Computed values

Pd3Pt4TiSi8 (space group Pm, no. 6), neutral point defect V_{Si} (site 2 of 8), 32-atom cell, from the pure elements / r2SCAN / energy of formation 0.90 eV
ScO (scandium monoxide) (space group R-3m, no. 166), (11-20)-oriented surface, 4.9 Å film / MACE-MPA-0+D3(BJ) (machine-learned potential) / surface energy γ 1.12 J/m^2
IrLaCa2Sr (space group P4/mmm, no. 123) / PET-OMat-S (machine-learned potential) / compression modulus 33 GPa
Hf2VRh5 (space group Pbam) / r2SCAN / near-Fermi-level density of states (DOS, window half-width ≈ 0.4 eV) 0.652 states/eV per atom
Y2BaS3 (space group P-3m1, no. 164), point defect Sc_{Y}, 1 in 8 / r2SCAN+SOC / near-Fermi-level density of states (DOS, window half-width ≈ 0.4 eV) 0.389 states/eV per atom
Al4NPAs2 (space group I-42m, no. 121) / PBEsol (remark: doubtful) / relative permittivity εr (electronic contribution, averaged over directions) 9.482 / zero-frequency electronic refractive index (directional average) 3.079
CoPtGe4 (space group R-3m), (11-20) surface, 6.1 Å film / r2SCAN / work function 4.76 eV
RbO2F2(010) slab (space group C2/m, no. 12), 8.8 Å film / v2-sregTM / ionization potential (IP) 6.14 eV
PdK2O2 (space group Cmc21, no. 36), point defect Sr_{K} (18-fold site), 1 in 12 / HSE06 / theoretical largest energy gap near the Fermi level 1.562 eV / theoretical HOMO-LUMO energy gap ΔEHL 0.934 eV / net spin magnetization integrated over the cell 1 Bohr magnetons / highest spin moment of any atom 0.388 Bohr magnetons
Zn3Sc4Si(10-10) slab (space group R-3m, no. 166), 4.0 Å film / r2SCAN+D3(BJ) (remark: doubtful: it includes the strain energy of another functional's geometry) / surface energy γ 1.65 J/m^2
CoZrSi (space group P4/nmm, no. 129), point defect Al_{Si}, 1 in 8 / SG4 / substitution energy 1.70 eV
Sc4Ge3 (space group I-43d, no. 220), point defect Sn_{Ge}, 16.7% Sn / PBEsol / near-Fermi-level density of states (DOS, window half-width ≈ 0.4 eV) 0.534 states/eV per atom
Mn2Sb2O7 (manganese pyroantimonate) (space group Fd-3m, no. 227), point defect S_{O} (4-fold site), 1 in 28 / r2SCAN (remark: not the ground state; doubtful) / substitution energy 1.08 eV
Sr2PtPd3 (space group R-3m), neutral Pd vacancy, 24-atom cell, from the pure elements / PBEsol / energy of formation 1.82 eV
Zr2SrBaAs4O16 (space group C2/m, no. 12) / r2SCAN / theoretical band gap 4.27 eV
Pt9Fe2Sc (space group P4/mmm, no. 123) / PET-OMat-S (machine-learned potential) (remark: not the ground state) / C44 109.4 GPa / Voigt-Reuss-Hill Poisson ratio ν_VRH 0.318
LaPdGeP (space group P4/nmm), (100) surface, 6.2 Å film / r2SCAN+SOC / near-Fermi-level density of states (DOS, window half-width ≈ 0.2 eV) 0.536 states/eV per atom
FePt4Pd (space group P4/mmm) / OFR2 (remark: doubtful: it includes the strain energy of another functional's geometry) / ΔEf -0.12 eV atom⁻¹
WNb2Si6 (space group C222, no. 21), neutral point defect V_{Nb}, 36-atom cell, from the pure elements / r2SCAN / energy of formation 3.61 eV
In4B4P2SbAs5 (space group I-42m, no. 121) / PBEsol / ΔEf 0.15 eV atom⁻¹
Rh2Cr(10-10) slab (space group P63/mmc, no. 194), 6.9 Å film / r2SCAN (remark: doubtful) / magnetic moment 0.17 μ_B/atom
Al3CuY3Ge2(10-10) slab (space group P-62m, no. 189), 18.1 Å film / HSE06 (remark: doubtful: it includes the strain energy of another functional's geometry) / surface energy γ 1.16 J/m^2
AuCuRb2I2Br4 (space group Fmmm, no. 69) / HSE06 / ΔEf -0.97 eV atom⁻¹
Mo2WNbSe8 (space group Cm, no. 8), neutral point defect V_{Se} (site 4 of 8), 24-atom cell / HSE06 / near-Fermi-level density of states (DOS, window half-width ≈ 0.4 eV) 0.260 states/eV per atom
NiAl8MoTiTa (space group P3m1, no. 156) / optB88-vdW (remark: doubtful: it includes the strain energy of another functional's geometry) / Ta2MoAl8Ni–Ti2MoAl8Ni mixing energy (P3m1 endmembers as reference) -7.839 meV atom⁻¹
MgSrBaS2I2 (space group I4mm, no. 107) / PBEsol / compression modulus 37 GPa
NiRh3(100) slab (space group I4/mmm, no. 139), 3.7 Å film / r2SCAN (remark: doubtful) / surface energy γ 2.46 J/m^2
PbSrSe2(110) slab (space group P4/mmm, no. 123), 12.3 Å film / PBEsol / conduction band minimum below the vacuum level 3.00 eV
RhTiP(10-10) slab (space group P-62m, no. 189), 16.2 Å film / MS-PBEl / near-Fermi-level density of states (DOS, window half-width ≈ 0.2 eV) 0.786 states/eV per atom
CsPb2F5 (space group I4/mmm), neutral F vacancy (2-fold site), 32-atom cell / HSE06 (remark: doubtful: the result may have an error that comes from the set-up or the analysis) / highest spin moment of any atom 0.081 Bohr magnetons
Au5Ni, slab cut parallel to the (100) plane, about 13 Å thick ({100} on the underlying tetragonal axes) / LDA / near-Fermi-level density of states (DOS, window half-width ≈ 0.2 eV) 0.543 states/eV per atom
A-type yttrium oxide (space group P-3m1, no. 164), point defect Gd_{Y}, 1 in 18 / HSE06 (remark: doubtful: it includes the strain energy of another functional's geometry) / substitution energy 0.43 eV